Calculated properties

orthorhombic Mn<sub>2</sub>CrCl<sub>6</sub> (Pnnm)
functional: r²SCAN+U
largest atomic moment: 4.45 μB
magnetisation: 0.00 T
lead of parallel spins over the best other order: -23 meV per magnetic atom